HSE run on Al8SbAs7 (space group F-43m, #216), H_{i} finished: transition level (+/-) above Ev = 0.74 eV, transition level (+/-) below Ec = 0.95 eV